Calculated properties

DFT (LDA) gives a sheet of ordered GaTe$_{0.5}$Se$_{0.5}$ in R3m, #160 (3 ML) (remark: doubtful) an E$_{vac}$ − E$_{VBM}$ of 4.61 eV.
SCAN predicts that Al8P3As5 in Pm has a calculated largest energy gap near the Fermi level of 1.611 eV and a calculated HOMO-LUMO gap of 1.611 eV.
DFT-PBEsol gives Zr substituting for Sc in B2 ScAl in Pm-3m (1 in 16) a cell parameter a of 3.344 Å, a mean distance between the dopant and its 8 nearest neighbours of 2.906 Å and a per-atom volume change ΔV/V$_{0}$ of -0.005 %.
r2SCAN+D4 gives the (110) surface of AlB2P3 in Cmc21 (10.3 Å film) an E$_{vac}$ − E$_{VBM}$ of 5.33 eV.
DFT-PBE predicts that B$_{2}$Fe$_{2}$NiPt in Fmm2, #42 has a volume of 9.9 Å³ per atom.
DFT (r2SCAN) gives a Sb dopant on a Se site (SbSe) in defect chalcopyrite Ga$_{2}$HgSe$_{4}$ in I-4, #82 (1 out of 20) a substitution energy of 1.85 eV.
DFT-PBEsol gives the (001) surface plane of CdO$_{5}$Se$_{2}$ in C2/c, #15 (film thickness 13.1 Å) a calculated minimum vertical band gap of 3.271 eV.
PET-OMat-S (machine-learned potential) gives an As dopant on a S site (AsS) (next to 1 Cd and 3 Hg) in ordered Cd$_{0.5}$Hg$_{0.5}$S in R3m, #160 (1 out of 14) a substitution energy of 1.29 eV.